{"compound": "thermal ALD of Rh on Rh(111) from Rh(C2H4)2Cp, then N2O", "system": "doses: 10 Pa for 2 s then 100 Pa for 10 s, with 5 s purges", "method": "a mean-field microkinetic model on optB88-vdW//rev-vdW-DF2 (worse than guessing on published processes)", "remark": "this model missed its lab check; the model has no sink for the precursor's carbon, so any that stays limits growth; no sign that the precursor is stable", "upper temperature limit of the ALD window (scanned from 50 to 400 °C) [°C]": 400}